Compound, Space group, Case, Functional, Result, experiment
C2 Ge1 Sn1 Ta2, I4̄m2, -, DFT-PBEsol, mass density 9.284 g/cc; mean distance to the closest neighbouring atom 2.166 Å; a-axis length 3.300 Å; unit-cell parameter c 18.96 Å; average nearest-neighbor distance at the 2-coordinate Ta site 2.027 Å, -
Ba5 Ca2 Sr3 Zn2, I4mm, I4mm order with 29% unlike pairs, DFT-r2SCAN, mass density 3.324 g/cc; mean distance to the closest neighbouring atom 3.782 Å; a-axis length 5.832 Å; unit-cell parameter c 34.09 Å, -
Ge7 Pb6 Sn3, R3m, -, DFT-r2SCAN, mass density 6.838 g/cc; mean distance to the closest neighbouring atom 2.664 Å; a-axis length 4.470 Å; unit-cell parameter c 88.74 Å; average nearest-neighbor distance at the 4-coordinate Pb site 2.822 Å, -
SrO, P63/mmc, -, DFT-HSE06, mass density 4.228 g/cc; mean distance to the closest neighbouring atom 2.467 Å; a-axis length 4.273 Å; unit-cell parameter c 5.147 Å; closest interatomic contact involving strontium 2.467 Å, "SrO (rock salt, Fm-3m): density 4.99 g/cm³ (300 K, X-ray density)"
Mg7 Se5 Te2, R3m, -, DFT-r2SCAN, mass density 3.450 g/cc; mean distance to the closest neighbouring atom 2.598 Å; a-axis length 4.301 Å; unit-cell parameter c 73.93 Å; average nearest-neighbor distance at the 4-coordinate Mg site 2.639 Å, -
Cr6 Si1 W1, Pm3̄, -, DFT-r2SCAN, mass density 8.978 g/cc; mean distance to the closest neighbouring atom 2.275 Å; a-axis length 4.593 Å; average nearest-neighbor distance at the 14-coordinate Cr site 2.670 Å, -
Mg1 Se6 Zn5, P6̄2m, -, DFT-HSE06, mass density 4.886 g/cc; mean distance to the closest neighbouring atom 2.435 Å; a-axis length 7.339 Å; unit-cell parameter c 6.011 Å; average nearest-neighbor distance at the 5-coordinate Zn site 2.662 Å, -
Bi1 Ga1, Pm3̄m, -, DFT-r2SCAN, mass density 9.103 g/cc; mean distance to the closest neighbouring atom 3.208 Å; a-axis length 3.705 Å; average nearest-neighbor distance at the 8-coordinate Ga site 3.208 Å, -
Cu2GaMnSe4, C2, -, DFT-PBEsol, mass density 5.524 g/cc; mean distance to the closest neighbouring atom 2.389 Å, -
SrPtAs2, Cmcm, -, DFT-PBEsol, mass density 8.310 g/cc; mean distance to the closest neighbouring atom 2.679 Å; a-axis length 4.444 Å; length of lattice vector b 16.69 Å; unit-cell parameter c 4.662 Å; average nearest-neighbor distance at the 15-coordinate Sr site 3.390 Å, -
Zr6NiSn2, P-62m, -, DFT-r2SCAN, mass density 7.231 g/cc; mean distance to the closest neighbouring atom 2.837 Å; a-axis length 7.939 Å; unit-cell parameter c 3.549 Å; average nearest-neighbor distance at the 9-coordinate Sn site 3.029 Å, -
As1 Au1 O2 Ti4, P6̄m2, -, DFT-r2SCAN, mass density 7.724 g/cc; mean distance to the closest neighbouring atom 2.264 Å; a-axis length 3.191 Å; unit-cell parameter c 12.07 Å; average nearest-neighbor distance at the 6-coordinate O site 2.131 Å, -